Simulation summary

Calculations on F8 In1 Pd2 (C2/m) (+1% [010] uniaxial strain) with HISS yield a theoretical VBM–CBM gap of 0.00 eV.